Computed values

* GaInO4Zn (P2/m, no. 10), vacancy-Hf pair (V(In)–Hf(In)), Ga and Zn ordered in rows, charge -2, on the In site with 6 O at 2.15 to 2.21 Å and the In site with 6 O at 2.17 to 2.23 Å, atom: O with 1 Zn at 1.92 Å, 1 Hf at 1.97 Å and 1 In at 2.13 Å, 2.0 Å from the defect: HSE06 ΔSCF on r2SCAN geometries (remark: such values missed their lab check) core-level O 1s binding-energy shift (relative to the same site in the perfect crystal) -0.98 eV, core-level O 1s binding-energy shift (relative to the mean over O's sites in the perfect crystal) -1.22 eV